formula  symmetry  case  method  result  measured
MgCu2 Laves phase  -  -  PBEsol  unit cell dimension a 6.942 Å; ρ_calc 6.013 g/cc; nearest-neighbor distance averaged over all atoms 2.595 Å; minimum distance from Cu to its nearest neighbors 2.454 Å; first-shell Cu bond distance (max.) 2.454 Å  a = 7.08 Å (C15), density = 5.76 g/cm³ (single crystal, 298 K)
ordered MnHf0.5Ti0.5O3  R3, #146  -  PBEsol  maximum local spin moment 4.336 Bohr magnetons  -
Co1 O1 Se1 Sr1  Cmcm, #63  -  PBEsol  ΔE_f -1.40 eV per atom  -
N2 Sn1 Ti1  R-3m, #166  at 10 GPa  LDA  V/N 11.2 Å^3/atom  -
Ge2 Ni3 Pt1 Si2  Pm, #6  -1% biaxial strain in the (001) plane  PET-OMat-S (machine-learned potential)  V/N 13.6 Å^3/atom  -
Ge1 O4 Zn3  R3m, #160  -  LDA  ΔE_f -1.46 eV per atom  -
Ge4 Si1 Ti3  P3m1, #156  -  PBEsol  V/N 23.7 Å^3/atom  -
N2 Nb1 S1 Y1  P-6m2, #187  +1% uniaxial strain along [0001]  PBEsol  V/N 14.6 Å^3/atom  -